First-principles data

BS [P63/mmc] by HSE06+D3 => atomic volume 13.2 Å^3/atom
In2BrCl2 [P4/mmm] by r2SCAN+rVV10, from the Fermi surface => mean plasma frequency 3.10 eV
orthorhombic antiperovskite Ba3GeO by r2SCAN meta-GGA => E_form -1.52 eV per atom
MnAl2O4 spinel [Fd-3m] by r2SCAN+U, quasi-harmonic to first order => r2SCAN+U mean linear CTE at 300 K 5.7 ×10⁻⁶ K⁻¹, average linear CTE (300–1000 K, r2SCAN+U) 7.6 ×10⁻⁶ K⁻¹, r2SCAN+U Grüneisen parameter γ at 300 K 1.16, r2SCAN+U thermal pressure coefficient at 300 K 3.35 MPa/K; vs measured: linear thermal expansion coefficient 7.9 10⁻⁶/K (spinel, mean value)
Y3ScSi4O14 [P2] by r2SCAN meta-GGA => net spin moment 0.00 Bohr magnetons per atom
YRu3B2 [P6/mmm], spin-orbit: if heavy by anisotropic Eliashberg theory in r2SCAN => anisotropic Eliashberg Tc (r2SCAN, with any spin-orbit correction) 5.5 K
VO2 [Pbcn], double counting: following, bands: r2scan, kelvin: 600, wavelength: 633 by r2SCAN+DMFT at 600 K with no U on the anions => energy gap of the paramagnetic phase in the DMFT optical-response calculation 0.0 eV, reflectance at a wavelength of 633 nm from dynamical mean-field theory 12 %, optical absorption coefficient α at λ = 633 nm (DMFT) 10.9 per μm, ∫σ_DMFT(ω)dω/∫σ_band(ω)dω for ħω below 0.5 eV 64 %, solar absorptivity of the planar metal surface from dynamical mean-field theory 68 %, light transmittance τv (10 nm film, DMFT) 80 %; vs measured: VO2 (phase not stated): band gap 0.61 eV (semiconducting phase, from analysis of transport data, electrical measurements)
Sr4Zn4Sn18Ge [I-43m] by r2SCAN meta-GGA => mass per unit volume 5.76 g cm⁻³, energy relative to competing phases 55 meV/atom, cohesive energy Ec 3.00 eV per atom
SbBr4 [P-43m] by r2SCAN+rVV10 => current spin polarisation (positive for majority spin) 0.00 %, r.m.s. velocity on the Fermi surface 3.75 10⁵ m/s, lowest plasma frequency ωp along any direction 2.32 eV, electron mean free path–resistivity product λρ_0 34.5 10⁻¹⁶ Ω m², ρ0λ along the optimal transport axis 34.5 10⁻¹⁶ Ω m², ρλ along the worst axis 34.5 10⁻¹⁶ Ω m²
Sc7Ti4N12 [P-1] by r2SCAN meta-GGA => incompressibility 209 GPa
La2BeGeO6 [Fm-3m] by HSE06 hybrid DFT => atomic volume 10.6 Å^3/atom
arsenolite (As4O6) [Fd-3m] by r2SCAN+rVV10 => mass per unit volume 4.03 g cm⁻³, energy relative to competing phases 8 meV/atom, cohesive energy Ec 4.23 eV per atom; vs measured: density 3.865 g/cm³ (cubic), cohesive energy 4.1007 eV per atom (arsenolite, 0 K)
CmO2 [Fm-3m] by r2SCAN meta-GGA => atomic volume 13.3 Å^3/atom
Zn2AuInTe4 [Pmn21] by r2SCAN meta-GGA => E_form -0.42 eV per atom
Sc8MgRu12Sn3 [I4/mmm] by r2SCAN meta-GGA => atomic volume 16.1 Å^3/atom
Na3Li9Ag6BiSb5 [P-4m2] by Meep, on r2SCAN with the gap of HSE06 => polarization extinction ratio (PER) of the wire grid at 365 nm 59.0 dB, transmittance of the wire-grid polariser at a wavelength of 365 nm 59 %
LiAl3GeSb2 [Imm2], temperature: 300, carriers: holes, doping: 19 by AMSET in r2SCAN with spin-orbit coupling => p-type carrier mobility at 300 K computed with AMSET 614 cm² V⁻¹ s⁻¹, S (AMSET, p = 10¹⁹ cm⁻³, T = 300 K) 203 uV/K, p-type PF_max (AMSET, 300 K) 24.1 μW/(cm K²)
Be9Sb2SiTe8 [P-4m2] by r2SCAN+rVV10 => E_form -0.35 eV per atom
K2MgGeO4 [Pca21], temperature: 300 by Boltzmann equation in r2SCAN+rVV10 => mean relative phonon linewidth at 300 K (BTE, r2SCAN) 8.80 %
HfPt15In2Sn2 [P4/mmm] by r2SCAN meta-GGA => incompressibility 225 GPa
HgCd2BeTe4 [P-4m2], carriers: holes by a model fitted to full electron-phonon transport (PBEsol, on bands fitted to HSE06's, with spin-orbit coupling) => highest direction-averaged hole power factor (PF), modeled by a fit to full matrix elements 8.1 μW/(cm K²)
Cd3ZnS4 [Pmn21] by r2SCAN+rVV10 => mass per unit volume 4.69 g cm⁻³, energy relative to competing phases 4 meV/atom, cohesive energy Ec 3.08 eV per atom
WReB4 [P-6m2] by r2SCAN meta-GGA => atomic volume 9.3 Å^3/atom
ScAg7As [P4/nmm] by r2SCAN meta-GGA => shear modulus G 32 GPa, elastic modulus 87 GPa
PtGeIrAsS2 [Pc] by r2SCAN+rVV10 => atomic volume 16.6 Å^3/atom
LaThSbSiO4 [Pbcm] by r2SCAN meta-GGA => shear modulus G 50 GPa, elastic modulus 131 GPa
HgAl2Te4 [Pc] by an optimally tuned hybrid (PBE-based, with a spin-orbit correction) => computed lowest direct band gap minus fundamental band gap from the optimally tuned hybrid 0.07 eV
Cs3CuSiTe4 [P21/c] by r2SCAN meta-GGA => shear modulus G 5 GPa, elastic modulus 13 GPa
Ga4Al3Ge14P7 [Pmm2] by r2SCAN meta-GGA => net spin moment 0.00 Bohr magnetons per atom
Sc6Sb2SeBr6 [P-31m] by r2SCAN, for the best-conducting or the mean polarisation (remark: above a zero of ε1 at 1.68 eV that is too damped to count) => first plasmon energy Ep (best-conducting or mean polarisation) 17.06 eV
Hg6Cd [R-3] by DFT-LDA => mass per unit volume 14.04 g cm⁻³, energy relative to competing phases 5 meV/atom, DOS at EF 0.29 per eV per atom
CsCuTeS3 [P213] by an optimally tuned hybrid (PBE-based, with a spin-orbit correction) => computed lowest direct band gap minus fundamental band gap from the optimally tuned hybrid 0.04 eV